First-principles data

Within r²SCAN, Cr8Se13 in C2/m is found to have a shear elastic modulus of 28 GPa and an elastic modulus (E) of 69 GPa.
Within r²SCAN, Ba3P2Te6 in R-3c is found to have a shear elastic modulus of 5 GPa and an elastic modulus (E) of 14 GPa.
OsGe2 in Cmce was studied in r2SCAN+rVV10, where its shear elastic modulus equals 86 GPa and its elastic modulus (E) equals 220 GPa.
Ag2CdGeSe4 in P-42m was studied in r2SCAN+rVV10, where its shear elastic modulus equals 12 GPa and its elastic modulus (E) equals 35 GPa.
Within PBEsol, Ca9ReO9 in P4/nmm is found to have a shear elastic modulus of 83 GPa and an elastic modulus (E) of 203 GPa.
Within r2SCAN+rVV10, ZnSbO3F in Cm is found to have a shear elastic modulus of 75 GPa and an elastic modulus (E) of 198 GPa.
LaCd3PSe3 in R3m was studied in r2SCAN+rVV10, where its shear elastic modulus equals 17 GPa and its elastic modulus (E) equals 48 GPa.
Within r²SCAN, Ca4NiAu3 in Cm is found to have a shear elastic modulus of 23 GPa and an elastic modulus (E) of 60 GPa.
KZr2O2N in P-3m1 was studied in r²SCAN, where its shear elastic modulus equals 76 GPa and its elastic modulus (E) equals 194 GPa.
Within r2SCAN+U, wurtzite MnO in P63mc is found to have a shear elastic modulus of 26 GPa and an elastic modulus (E) of 72 GPa. As measured, MnO (Fm-3m) has a shear modulus of 68.3 GPa (300 K). As measured, MnO (cubic, Fm-3m) has a Young's modulus of 173 GPa (polycrystal, 293 K, isotropic average from single-crystal data).
K3GaSiO5 in Pna21 was studied in r²SCAN, where its shear elastic modulus equals 22 GPa and its elastic modulus (E) equals 58 GPa.
Within r²SCAN, ScCuGe in P-62m is found to have a shear elastic modulus of 76 GPa and an elastic modulus (E) of 186 GPa.
Within r²SCAN, Ba5PtAuAl18 in P-1 is found to have a shear elastic modulus of 38 GPa and an elastic modulus (E) of 95 GPa.
PbGa2S4 in Fddd was studied in r2SCAN+rVV10, where its shear elastic modulus equals 25 GPa and its elastic modulus (E) equals 65 GPa.
Sc4C2SBr in P-6m2 was studied in r²SCAN, where its shear elastic modulus equals 74 GPa and its elastic modulus (E) equals 180 GPa.
Within r²SCAN, Sc6Ni14PtSi7 in R3m is found to have a shear elastic modulus of 84 GPa and an elastic modulus (E) of 216 GPa.
Ga3GeTe2 in R3m was studied in r2SCAN+rVV10, where its shear elastic modulus equals 16 GPa and its elastic modulus (E) equals 42 GPa.
Within r²SCAN, MgW2CN2 in P63/mmc is found to have a shear elastic modulus of 234 GPa and an elastic modulus (E) of 562 GPa.
double perovskite Sr2YTaO6 was studied in r²SCAN, where its shear elastic modulus equals 80 GPa and its elastic modulus (E) equals 203 GPa.
CaGe2O5 in Pbcn was studied in r²SCAN, where its shear elastic modulus equals 50 GPa and its elastic modulus (E) equals 131 GPa.
Within r2SCAN+U, LiLa2FeO6 in R-3 is found to have a shear elastic modulus of 65 GPa and an elastic modulus (E) of 166 GPa.
PbPtF6 in R-3 was studied in r2SCAN+rVV10, where its shear elastic modulus equals 31 GPa and its elastic modulus (E) equals 79 GPa.
Be9C3N2 in Immm was studied in r²SCAN, where its shear elastic modulus equals 133 GPa and its elastic modulus (E) equals 325 GPa.
PdSiTe in P213 was studied in r²SCAN, where its shear elastic modulus equals 53 GPa and its elastic modulus (E) equals 136 GPa.